Relaxed structures from a DFT study of Mg on In's site near the interface of amorphous HfO2 on amorphous In3GaZn2O8

They can include metastable forms and reference structures, such as a clean host or a free molecule. Learned potentials proposed many of the starting structures, and made any amorphous part.

A periodic cell (Ga20Hf80In59MgO320Zn40, net moment 1 μB), relaxed in HSE06:
520
Lattice="11 11 0 -11 11 0 0 0 26.6804" pbc="T T T"
O -5.76 14.337 0.038
O 5.189 14.383 0.037
O 4.307 5.794 0.306
In 1.731 9.173 0.314
In -9.279 9.326 0.26
O 4.342 16.877 0.333
O -6.17 11.055 0.584
O 4.111 11.165 0.564
Ga 0.815 4.082 0.722
O 3.536 8.311 0.693
O -7.52 8.358 0.717
Ga 0.787 15.103 0.759
O -0.548 5.432 0.877
O -0.526 16.495 0.948
In -1.384 1.833 0.963
Mg -1.248 12.889 1.075
Zn 4.754 12.865 1.139
O 0.36 18.885 1.135
O 0.314 7.806 1.152
Zn -6.081 12.836 1.189
O 6.778 9.85 1.267
O -3.948 5.458 1.383
Zn 6.825 7.462 1.447
O -3.526 9.784 1.371
O -3.956 16.388 1.386
Zn -4.064 7.562 1.559
O -2.221 18.507 1.658
In -1.326 9.468 1.795
O 0.787 10.268 1.849
In -1.237 20.389 1.798
O 1.921 5.082 1.913
O -10.237 10.282 1.941
O 1.918 16.128 1.922
O 0.51 2.671 1.954
In -6.238 9.595 2.032
In 4.746 9.652 2.015
O 0.519 13.678 1.963
Zn 5.759 15.153 1.989
In 3.661 6.555 2.086
Zn -5.209 15.108 2.067
In 3.647 17.602 2.104
O -2.216 7.511 2.235
Zn 7.145 11.511 2.151
In -2.164 5.263 2.373
Ga 0.694 6.434 2.385
O 9.148 11.294 2.424
Zn -3.713 11.443 2.366
In -9.26 12.048 2.418
O 6.305 13.294 2.433
In -2.159 16.321 2.385
Ga 0.697 17.493 2.378
O -1.704 11.462 2.495
In 1.705 12.034 2.466
O -4.593 13.261 2.485
O -7.518 13.18 2.554
O 3.426 13.204 2.611
O -1.937 3.181 2.766
O -5.664 7.718 2.787
O 5.322 7.692 2.773
O -1.878 14.293 2.849
O -7.911 10.455 3.104
O 2.082 7.35 3.219
O 3.057 10.437 3.175
Zn 3.023 3.913 3.308
O 4.638 5.044 3.337
Zn 3.005 14.954 3.307
O 4.636 16.075 3.318
O 2.086 18.377 3.252
O -0.468 5.79 3.647
O -5.218 10.727 3.565
O 5.732 10.803 3.592
O -0.523 17.012 3.66
In 1.517 9.196 3.8
In 1.53 20.233 3.785
O -0.653 9.185 3.935
Zn -6.721 11.906 3.926
Zn 7.562 13.479 3.923
O -0.706 20.14 3.93
In -0.075 3.542 4.018
Zn 4.232 11.941 3.961
Zn -3.329 13.538 3.955
In -0.07 14.515 4.027
O 0.613 1.327 4.296
O -3.113 5.624 4.279
O 0.64 12.36 4.349
O -3.107 16.694 4.289
In -1.871 7.456 4.487
In -1.113 11.187 4.53
In 9.871 11.16 4.519
In -5.261 6.539 4.643
In 5.751 6.585 4.626
In -1.809 18.444 4.671
O 1.833 4.005 4.787
O 7.236 8.156 4.83
O 1.8 15.092 4.768
O -3.82 8.09 4.937
O -3.054 11.72 4.941
O 7.964 11.729 4.927
In 6.579 9.978 5.327
In -4.409 9.943 5.363
O -7.576 12.339 5.547
O 3.426 12.362 5.607
O -1.237 3.666 5.69
O 3.793 6.909 5.667
O -3.963 14.137 5.707
O 7.013 14.105 5.689
O -1.22 14.739 5.705
O 3.795 17.904 5.677
O 1.812 9.244 5.843
O -9.178 9.263 5.818
Ga -2.945 4.657 5.877
Ga -2.939 15.696 5.891
In 2.574 5.275 6.253
In 1.493 12.115 6.319
In -9.513 12.154 6.281
In 2.566 16.284 6.275
O -4.739 5.497 6.362
O -1.177 7.871 6.445
O -6.298 9.727 6.359
O 4.709 9.714 6.372
O -4.723 16.554 6.352
O -0.386 11.042 6.523
O 10.628 11.051 6.514
Ga 3.342 8.45 6.575
Ga -7.654 8.454 6.561
O -1.15 18.927 6.563
Zn 0.2 9.136 6.945
In 7.602 12.45 6.939
In -3.409 12.454 6.95
Zn -5.52 14.617 6.889
Zn 5.463 14.591 6.895
Ga -6.79 11.415 6.955
Ga 4.223 11.399 6.984
Zn 0.263 20.172 6.989
O -3.569 10.387 7.22
O 7.43 10.382 7.199
O -5.466 12.58 7.406
O 5.547 12.57 7.427
O 3.805 4.263 7.515
O -2.25 5.279 7.499
O 0.985 5.513 7.503
O 3.792 15.253 7.527
O -2.248 16.316 7.515
O 0.983 16.524 7.528
In -0.46 3.974 7.69
In -0.454 14.979 7.704
O 0.816 2.257 7.942
Ga -1.886 7.034 7.882
O -8.315 11.293 7.941
O 2.691 11.271 7.963
O 0.813 13.248 7.955
Ga -1.885 18.052 7.96
O -1.952 2.3 8.088
O -1.95 13.307 8.082
Zn -4.646 6.042 8.173
Zn -4.655 17.065 8.176
O 2.855 8.071 8.317
O 2.837 19.091 8.296
In -0.743 11.565 8.577
In 10.267 11.573 8.577
O -3.484 7.557 8.721
O 7.506 7.577 8.75
O 0.422 9.735 8.838
O -4.689 15.084 8.812
O 6.308 15.068 8.829
O 0.447 20.762 8.867
Zn 1.446 6.717 8.994
Zn 1.456 17.726 9.014
In -3.996 9.65 9.086
In 7.009 9.683 9.088
O -0.638 7.019 9.258
O -0.62 18.022 9.302
Zn -5.591 12.325 9.426
Zn 5.418 12.334 9.444
Zn -8.894 12.923 9.379
Zn 2.104 12.919 9.387
In -8.414 9.777 9.542
In 2.555 9.764 9.545
In 4.291 4.459 9.559
O -6.003 10.392 9.578
O 5.001 10.399 9.579
In 4.291 15.456 9.565
O -1.998 10.04 9.746
O 9.017 10.04 9.743
O -3.73 12.272 9.743
In -2.998 3.352 9.762
O -0.977 4.223 9.803
O -5.739 6.407 9.835
O 5.26 6.406 9.836
O 7.279 12.246 9.754
In -3.002 14.365 9.757
O -0.981 15.229 9.81
O -7.034 13.449 9.897
O 3.963 13.446 9.904
Ga -0.541 8.784 10.248
O 2.643 5.649 10.258
O 2.651 16.652 10.267
Ga -0.524 19.798 10.268
O -0.587 1.191 10.528
O -0.595 12.187 10.526
O 1.284 8.027 10.703
O 1.298 19.035 10.711
Ga -1.215 5.895 10.766
O -8.697 11.435 10.759
O 2.29 11.427 10.761
Ga -1.216 16.901 10.789
In -4.005 7.041 10.975
In 6.993 7.06 10.984
In 3.769 7.179 11.112
In 3.78 18.172 11.138
O 1.635 2.953 11.198
O -3.003 5.256 11.168
O -4.384 9.052 11.153
O 6.622 9.072 11.162
O 1.635 13.954 11.197
O -3.008 16.268 11.165
O -1.854 7.649 11.324
In -2.502 11.584 11.255
In 8.515 11.576 11.267
O -1.856 18.659 11.339
O -7.448 9.134 11.547
O 3.545 9.135 11.549
Ga -5.856 10.118 11.54
Ga 5.139 10.125 11.537
In -0.402 3.022 11.592
In -0.402 14.019 11.587
O -2.494 2.7 11.782
O -2.494 13.704 11.777
Zn -10.257 11.376 11.856
Zn 0.73 11.366 11.853
In -7.446 12.911 11.932
In 3.548 12.907 11.934
O 4.032 4.059 12.111
In 2.02 4.776 12.111
O -0.219 9.671 12.088
O 4.039 15.055 12.118
In 2.027 15.774 12.113
O -0.213 20.681 12.094
O -0.139 5.23 12.166
O -5.587 11.869 12.225
O 5.41 11.876 12.23
O -0.132 16.23 12.17
O 5.39 6.747 12.54
O -5.593 6.733 12.551
In 1.309 8.311 12.781
In 1.318 19.318 12.784
Zn -2.957 4.209 12.913
Zn -2.96 15.214 12.903
O -2.955 10.683 13.02
O 8.053 10.691 13.038
In -1.888 8.784 13.085
In -1.884 19.791 13.096
O -0.18 1.506 13.167
O 2.582 6.586 13.173
O -0.174 12.508 13.162
O 2.595 17.589 13.168
Ga 4.965 5.095 13.267
Ga 4.975 16.081 13.28
O -8.382 12.005 13.572
O 2.621 12 13.575
O -5.801 9.841 13.665
O 5.2 9.852 13.672
O -4.616 15.094 13.79
O 6.392 15.082 13.814
O -0.31 7.484 13.866
O -0.302 18.49 13.863
O 1.223 3.927 13.956
Zn -5.129 8.037 13.98
Zn 5.868 8.045 13.968
O 1.234 14.925 13.95
O -3.269 7.746 14.121
O 7.725 7.734 14.101
Hf -4.633 11.393 14.205
Hf 6.361 11.408 14.215
Zn -7.624 10.364 14.328
Zn 3.373 10.357 14.332
O -1.807 4.598 14.426
Hf -0.031 5.575 14.374
O -1.804 15.595 14.409
Hf -0.024 16.578 14.366
O -8.762 8.766 14.649
Hf 1.189 2.025 14.688
O 2.228 8.762 14.653
Zn -1.2 11.729 14.697
Zn 9.795 11.722 14.715
Hf 1.2 13.029 14.685
O 4.318 5.295 15.006
O 4.326 16.293 15.017
O -5.772 12.912 15.088
O 5.217 12.922 15.11
Hf 3.137 6.993 15.338
Hf 3.141 17.993 15.339
O 0.498 10.949 15.397
O -10.493 10.951 15.402
O -2.909 11.435 15.387
O 8.082 11.436 15.402
Zn -2.702 6.713 15.583
Zn -2.701 17.71 15.567
O -0.56 2.436 15.669
O -6.095 7.965 15.681
O 4.897 7.972 15.665
O -0.547 13.438 15.655
O 1.487 5.916 15.818
Hf -5.166 14.891 15.76
Hf 5.826 14.886 15.787
O 1.497 16.903 15.802
O -5.121 10.741 16.173
O 5.865 10.759 16.18
O -8.526 13.364 16.227
O 2.476 13.367 16.23
O -0.979 16.949 16.242
O -0.985 5.942 16.267
O -7.859 10.702 16.292
O 3.123 10.711 16.289
Hf -1.741 3.862 16.446
O -4.024 5.429 16.399
O -3.502 13.802 16.372
O 7.492 13.797 16.403
Hf -1.733 14.859 16.42
O -4.039 16.443 16.379
Hf -9.609 9.724 16.674
Hf 1.377 9.736 16.673
Hf -6.635 12.196 16.833
Hf 4.348 12.197 16.852
O -3.34 7.921 17.088
O 7.663 7.936 17.058
Hf -5.169 8.923 17.206
Hf 5.833 8.927 17.187
O 2.487 18.814 17.245
O 2.505 7.826 17.266
Hf -3.188 11.915 17.307
Hf 7.804 11.909 17.327
O -6.319 14.378 17.33
O -0.191 8.281 17.397
O 4.654 14.393 17.357
O -0.186 19.287 17.38
O 0.155 4.095 17.601
Hf 0.658 6.407 17.643
O 0.174 15.124 17.578
Hf 0.671 17.415 17.626
O -1.511 10.672 17.687
O 9.499 10.677 17.674
Hf 2.035 3.297 17.906
Hf 2.054 14.321 17.905
O -2.35 4.634 18.241
O -1.72 13.087 18.204
O -2.34 15.66 18.198
O -1.735 2.06 18.261
O -5.029 12.253 18.296
O 5.954 12.272 18.329
Hf -3.904 17.018 18.341
Hf -1.938 19.802 18.341
Hf -3.902 6.003 18.362
O -5.666 7.375 18.439
O 5.328 7.382 18.414
Hf -1.94 8.793 18.369
O -6.471 9.884 18.542
O 4.517 9.892 18.506
O -3.751 10.012 18.526
O 7.24 10.027 18.508
O -9.673 10.647 18.483
O 1.298 10.676 18.473
O 2.211 5.172 18.687
O -7.605 12.873 18.67
O 3.372 12.879 18.686
O 2.213 16.189 18.711
O 0.929 2.111 19.123
O 0.913 13.151 19.117
Hf -0.479 0.544 19.233
Hf -0.489 11.576 19.216
O -4.993 15.79 19.319
O 5.995 15.791 19.342
Hf -0.923 3.645 19.441
Hf -7.325 8.142 19.425
Hf 3.634 8.144 19.359
Hf -5.725 13.969 19.412
Hf -0.912 14.695 19.397
O -0.289 5.852 19.505
O -2.622 7.155 19.51
Hf 5.241 13.986 19.466
O -0.277 16.91 19.487
O -2.629 18.181 19.478
O 1.525 7.706 19.736
O 1.564 18.738 19.77
O -0.98 9.461 20.046
Hf -5.036 10.684 20.049
Hf 5.906 10.713 20.011
O -0.958 20.475 20.015
Hf -8.444 11.648 20.077
Hf 2.505 11.687 20.11
O -4.127 13.401 20.46
O 6.826 13.424 20.528
Hf 1.573 5.76 20.607
O 3.661 6.566 20.635
Hf 1.565 16.794 20.631
O -1.119 1.907 20.715
O 2.744 9.713 20.723
O -6.431 12.01 20.71
O 4.518 12.043 20.735
O -1.172 12.96 20.661
O -2.248 15.514 20.701
O 3.669 17.552 20.684
O -2.245 4.445 20.772
O -8.221 9.707 20.772
O -5.866 9.019 20.911
O 5.116 9.03 20.874
O 0.538 3.963 21.011
O -10.304 11.169 20.998
O 0.645 11.188 20.99
O 0.491 15.034 21.011
Hf -1.65 6.295 21.134
O -6.653 14.645 21.121
Hf -1.657 17.351 21.121
Hf 0.757 9.068 21.186
O 4.313 14.681 21.191
Hf 0.758 20.073 21.206
O 7.349 10.664 21.343
O -3.594 10.62 21.399
O -8.624 12.88 21.725
O 2.284 12.94 21.728
O 0.158 6.927 21.879
Hf -3.457 14.458 21.93
O 0.146 18.005 21.883
Hf 7.475 14.46 22.02
O -2.944 18.613 22.037
Hf 0.398 2.113 22.056
O -2.852 7.599 22.096
Hf 0.274 13.189 22.065
Hf 4.442 5.446 22.178
O -4.537 16.16 22.331
Hf 4.405 16.48 22.272
O -4.574 5.199 22.384
O 2.321 5.548 22.481
O 2.272 16.637 22.546
Hf -7.025 9.136 22.612
Hf 3.98 9.079 22.57
Hf -2.617 9.52 22.637
Hf 8.256 9.523 22.582
Hf -6.763 13.13 22.646
Hf 4.117 13.145 22.684
O 2.053 8.477 22.781
O 2.019 19.572 22.849
O -0.744 20.423 22.802
O -0.598 9.377 22.852
O -2.113 16.412 23.048
O -2.143 5.331 23.109
O -6.673 11.036 23.136
O 4.165 11.014 23.09
O 4.944 7.292 23.194
O -4.698 13.282 23.209
O -1.989 13.635 23.191
O -2.146 2.562 23.303
O -6.118 7.366 23.253
O 6.162 13.32 23.293
O -6.863 15.01 23.61
O 0.605 0.659 23.729
O 0.412 11.835 23.652
O 4.058 15.04 23.702
Hf -3.772 17.584 23.727
O 0.448 3.189 23.792
Hf -3.717 6.606 23.755
Hf 1.402 6.784 23.764
O 0.449 14.365 23.792
Hf 1.379 17.885 23.825
O 7.277 8.662 24.142
O -3.658 8.668 24.191
O -2.255 10.842 24.239
O 8.547 10.891 24.254
Hf -1.252 4.103 24.5
Hf -1.272 15.281 24.541
Hf -3.291 12.663 24.57
O 3.127 12.826 24.589
O -7.665 12.877 24.595
O 3.894 9.083 24.739
Hf -0.22 10.234 24.736
Hf 7.483 12.683 24.728
Hf -0.51 21.272 24.699
O -0.02 5.79 24.837
O -7.134 9.198 24.811
O -0.045 16.963 24.93
O -5.21 5.822 24.992
O 2.877 6.204 24.965
O -5.236 16.699 24.954
O 2.858 17.336 25.035
O -4.737 11.279 25.135
O 0.632 8.283 25.204
Hf 3.9 11.041 25.194
O 5.988 11.218 25.177
Hf 1.037 13.01 25.22
Hf 1.223 1.839 25.293
Hf -6.82 11.123 25.268
O 0.544 19.527 25.254
O -2.993 14.498 25.359
O -2.57 17.246 25.446
O -2.98 3.51 25.477
O -2.562 6.368 25.491
Hf 3.877 4.304 25.585
Hf 4.545 7.324 25.564
Hf -6.432 7.435 25.613
O 1.785 10.748 25.593
Hf 3.82 15.409 25.658
Hf -3.532 9.833 25.983
Hf 7.264 9.814 25.957
O -0.184 0.577 26.213
O -0.392 3.114 26.2
Hf -0.827 7.056 26.215
O -1.555 9.099 26.234
O -8.682 11.201 26.213
O -0.389 11.727 26.199
O -0.428 14.249 26.203
O 2.162 3.504 26.266
Zn -4.066 4.88 26.25
O 2.152 14.518 26.301
Zn -4.116 15.764 26.255
Hf -0.987 18.141 26.347
O -1.741 20.184 26.275
O 6.214 8.082 26.359
O -4.833 8.296 26.519
O -2.684 11.963 26.533
O 7.954 11.989 26.644
